First-principles data

Compound	Space group	Theory	Variation of reflectance R with polarisation at 555 nm [points]
Cu4S5Si	I-4, tetragonal	DFT (r2SCAN)	2
N3Y2Zr	P-3m1, trigonal	DFT (r2SCAN)	2
CaY3BiSe3	Pm-3m	r2SCAN+rVV10	0